rev-vdW-DF2//r2SCAN+rVV10 predicts that the reaction O-GaMe2* → O-Ga(CH2)* + CH4 (hydrogen transfer between ligands; following O-H* + GaMe3 → O-GaMe2* + CH4; the grafted Ga is bonded to one O and one OH of the surface) on silanol-terminated SiO<sub>2</sub>(101) in the α-cristobalite structure, α<sub>OH</sub> = 4.9 OH/nm² (single silanols only) (1.63 nm² cell) (remark: not checked against measurements; other bonds change too) has a reaction energy (to the separated products) of -0.31 eV, a reaction energy (to the adsorbed products, before desorption) of -0.44 eV and a desorption energy of the gaseous product of 0.13 eV.